* Mg₂Zn₄SSe₅ [P3m1], neutral Zn antisite on the Mg site (site 1 of 2), 48-atom cell, μi = μi(pure element): LDA (remark: doubtful: it includes the strain energy of another functional's geometry) formation energy 1.2 eV
* Pt₃Te₈ [R3̄], neutral H interstitial, Te-rich limit, 33-atom supercell: PBEsol formation energy 0.5 eV
* Ag₆Zn₆Sn [C2/m], neutral Ag vacancy (site 1 of 3), 26-atom cell, μi = μi(pure element): SCAN+rVV10 (remark: doubtful: it includes the strain energy of another functional's geometry) formation energy 0.8 eV
* MgCd₂S₃ [P3m1], neutral Cd vacancy (site 1 of 2), 24-atom cell, μi = μi(pure element): r²SCAN+D4 (remark: doubtful: it includes the strain energy of another functional's geometry) formation energy 4.7 eV
* Ta₅NbMo₆ [Immm], neutral B interstitial, 24-atom cell, μi = μi(pure element): HSE06 (remark: doubtful: it includes the strain energy of another functional's geometry) formation energy 0.8 eV
* Ti₂CF₂, neutral F vacancy in a sheet, 45-atom cell, μi = μi(pure element): r²SCAN+D3(BJ)-ATM formation energy 5.8 eV
* Ag₅Pb₂O₆ [P3̄1m], neutral Ag vacancy (3-fold site), 26-atom cell, μi = μi(pure element): r²SCAN formation energy 0.5 eV
* IrB₃ [P6̄m2], neutral B vacancy (6-fold site), Ir-rich limit, 72-atom supercell: vdW-DF-cx (remark: doubtful: it includes the strain energy of another functional's geometry) formation energy 0.3 eV
* BaAuCu [P6̄m2], neutral Au vacancy, 24-atom cell, μi = μi(pure element): PET-OMat-S (machine-learned potential) formation energy 1.5 eV
* CrMn₂Pt [P4/mmm], neutral Cr antisite on the Pt site, 32-atom cell, μi = μi(pure element): PBEsol (remark: doubtful) formation energy 1.8 eV
* NiAs-type aluminium phosphide [P6₃/mmc], neutral H interstitial, P-rich limit, 48-atom supercell: MACE-MPA-0 (machine-learned potential) formation energy 0.9 eV
* Zr2TaNbTe8 [P-3m1], neutral Te vacancy (site 3 of 4), 36-atom cell, from the pure elements: optB88-vdW (remark: doubtful: it includes the strain energy of another functional's geometry) formation energy 2.6 eV
* Ca₂Ni₄InSi₃ [P4̄m2], neutral Si antisite on the Ni site (site 3 of 3), 30-atom cell, μi = μi(pure element): PET-OMat-S (machine-learned potential) formation energy 0.7 eV
* YCu₆Ge₂ [P4/mmm], neutral Cu vacancy (14-fold site), 36-atom cell, μi = μi(pure element): rMS-RPBEl (remark: doubtful: it includes the strain energy of another functional's geometry) formation energy 0.9 eV
* Cd₆S₂SeTe₃ [Cm], neutral Cu interstitial, 36-atom cell, μi = μi(pure element): LDA (remark: doubtful: it includes the strain energy of another functional's geometry) formation energy 1.7 eV
* RuIr₃Co₃ [P6₃/m], neutral Co vacancy, 28-atom cell, μi = μi(pure element): PBEsol formation energy 1.9 eV
* Ba₂LaCu₅S₆ [C2/m], neutral Cu vacancy (next to 1 Cu and 4 S), 42-atom cell, μi = μi(pure element): r²SCAN (remark: doubtful: it includes the strain energy of another functional's geometry) formation energy 0.2 eV
* TeSO₄ [Cc], neutral O vacancy (site 4 of 4), 24-atom cell, μi = μi(pure element): PBEsol formation energy 2.6 eV
* V₃Mo₅N₈ [P2/m], neutral Mo vacancy (site 1 of 4), 32-atom cell, μi = μi(pure element): rMS-RPBEl (remark: doubtful: it includes the strain energy of another functional's geometry) formation energy 2.7 eV
* YGa₂Sb [P4/mmm], neutral Y antisite on the Sb site, 32-atom cell, μi = μi(pure element): PBEsol formation energy 0.6 eV
* In₅AsSb₄ [Cm], neutral H interstitial, 30-atom cell, μi = μi(pure element): LDA (remark: doubtful: it includes the strain energy of another functional's geometry) formation energy 0.5 eV
* InGa₄AsSb₄ [Cm], neutral As antisite on the Ga site (site 4 of 4), 30-atom cell, μi = μi(pure element): vdW-DF-C09 (remark: doubtful: it includes the strain energy of another functional's geometry) formation energy 1.3 eV
* WPd₆In [P4/mmm], neutral Pd vacancy (next to 2 In, 8 Pd and 2 W), 32-atom cell, μi = μi(pure element): r²SCAN formation energy 1.8 eV
* CrTiHfN₃ [P3m1], neutral Cr vacancy, 24-atom cell, μi = μi(pure element): LDA (remark: not the ground state; doubtful: it includes the strain energy of another functional's geometry) formation energy 0.9 eV